| crystal | space group | method | result |
|---|---|---|---|
| AsSe2 | P21 | G0W0 with spin-orbit coupling | theoretical bandgap 1.53 eV |
| CuGaTeS | Cc | HSEsol, of the electrons alone, at long wavelengths | optical birefringence 0.029; n 2.860 |
| HgO7P2Pd | C2/c | r2SCAN+rVV10 | average volume per atom 13.3 Å3/atom |
| BaC8N8Pt2Rb2 | P4/mmm | G₀W₀@r2SCAN (with r2SCAN's spin-orbit coupling added) | theoretical lowest direct G₀W₀ quasiparticle gap including SOC 3.70 eV; theoretical G₀W₀+SOC gap difference Eg(direct) − Eg(fundamental) 0.00 eV |
| MgPt2(210) slab | Fd-3m | DFT (r2SCAN) | surface energy 1.36 J/m2 |
| CaO10Ta4 | P1 | DFT (r2SCAN) | density ρ 8.33 g/cc; E_hull (compound itself excluded from the hull) 142 meV/atom; E_coh 7.12 eV atom⁻¹ |
| BiLi5S4 | Immm | hybrid DFT (HSE06) | heat of formation -1.14 eV atom⁻¹ |
| Au2HPd3 | Imm2 | DFT (r2SCAN) | spin polarization P of the electric current (P < 0 for minority spin) 0.00 %; minimum plasma energy ħω_p over all directions 5.16 eV; intraband plasma frequency maximised over crystal directions 6.24 eV; bulk resistivity times mean free path, ρ0λ 12.4 10⁻¹⁶ Ω m²; resistivity times electron mean free path along the axis where the product is smallest 9.8 10⁻¹⁶ Ω m²; resistivity scaling figure of merit ρ0 × λ (worst axis) 14.6 10⁻¹⁶ Ω m² |